PtRb2 [Fm-3m, no. 225] was studied in GGA-PBEsol, where its electron effective mass equals 0.61 m₀.
Within TM, O3PdRa [P63mc, no. 186] is found to have an electron effective mass of 1.02 m₀.
Bi3Mg2SbSi2 [C2, no. 5] was studied in r²SCAN, where its electron effective mass equals 0.03 m₀.
Al6NP5 [Pmm2, no. 25] was studied in v2-sregTM, where its electron effective mass equals 0.27 m₀.
ordered Mg0.25Zn0.75Se [Pm, no. 6] was studied in PBEsol+D3(BJ), where its electron effective mass equals 0.12 m₀.
Within OFR2, Ba4Te3O [Pm-3m] is found to have an electron effective mass of 0.39 m₀.
CaHfN2 [P4/nmm, no. 129] was studied in r²SCAN (remark: doubtful), where its electron effective mass equals 0.37 m₀.
Within HSE, Au3Bi2KRb2 [R-3m, no. 166] is found to have an electron effective mass of 0.37 m₀.
InGaAl2Sb2As2 [Cm] was studied in mBEEF (remark: doubtful), where its electron effective mass equals 0.08 m₀.
K2Ag2ThS4 [C2/m] was studied in r²SCAN, where its electron effective mass equals 0.61 m₀.
Within GGA-PBEsol, CsIr3Rb2Se6 [Cm, no. 8] (remark: doubtful) is found to have an electron effective mass of 0.35 m₀.
Within r2SCAN+D3(BJ), AtBaHO [C2/m, no. 12] is found to have an electron effective mass of 0.29 m₀.
Within GGA-PBEsol, Zn5SSe3Te [R3m] is found to have an electron effective mass of 0.09 m₀.
RbLiMgS2 [I-4m2] was studied in TM (remark: doubtful), where its electron effective mass equals 0.47 m₀.
Mo2SSeTe2 [R3m] was studied in r2SCAN+rVV10+SOC, where its electron effective mass equals 0.83 m₀.
Within HSE, InNa2NbO4 [I-42m, no. 121] (remark: doubtful: it relaxed to a cell whose proportions differ from the given one's by over 8%) is found to have an electron effective mass of 0.61 m₀.